First-principles data

Task: estimate the HSE06 hybrid DFT result for La2O2Te (space group I4/mmm).
Answer: calculated band gap 2.78 eV

Task: estimate the r2SCAN meta-GGA result for Mg3BN3 (space group P63/mmc).
Answer: bulk modulus 108 GPa

Q: What does r2SCAN meta-GGA give for the (100) surface of Ba2MnRuO6 (space group C2/m)?
A: The surface energy is 0.95 J/m2.

Task: estimate the r2SCAN+rVV10, against HSE06's band edges result for H_i in As5Ca2Rb (space group Cmc2_1).
Answer: defect's deepest level, from the nearer band edge 0.37 eV, defect's donor level, below the conduction-band bottom 0.72 eV, defect's acceptor level, above the valence-band top 0.37 eV and formation energy of interstitial H⁺ at the valence-band top 1.00 eV

Q: What does r2SCAN meta-GGA give for HfN2Ti2 (space group R-3m)?
A: The volume is 12.1 Å³/atom.

Q: What does DD-r2SCANH with spin-orbit coupling give for BaIn2F8 (space group C2/m)?
A: The excess of the least direct gap over the band gap by DD-r2SCANH is 0.00 eV.

Task: estimate the RPBE result for Ga5Nb2 (space group P4/mbm).
Answer: adsorption energy of H by RPBE -0.17 eV, adsorption energy of N by RPBE -0.45 eV and adsorption energy of H less that of N by RPBE 0.275 eV

Task: estimate the r2SCAN meta-GGA result for Ga_i in Mo3NZn3 (space group Fd-3m).
Answer: change of the cell's net moment with one Ga atom added 0.00 μB

Q: What does r2SCAN+U (on a learned potential's structures, which DFT didn't relax again where its forces were small, with any size correction from that potential's own relaxations) give for In3VO6 (space group R-3) (remark: here with no correction for the supercell's size)?
A: The migration barrier for interstitial H in all three directions is 1.008 eV.

Q: What does the study of a defect (r2SCAN, against HSE06's band edges) give for interstitial Ni in BaGeO3 (space group P212121)?
A: The defect's formation energy in mid-gap, under the growth that favours it is 1.25 eV and the interstitial's formation energy in mid-gap, from its element is 1.25 eV.

Task: estimate the r2SCAN meta-GGA result for Au3Bi4La3(310) surface (space group I-43d) (remark: may be polar).
Answer: surface energy 0.86 J/m2

Q: What does r2SCAN meta-GGA give for B2Ga2H2O18P4Rb2 (space group P1)?
A: The electronic permittivity by r2SCAN is 2.61.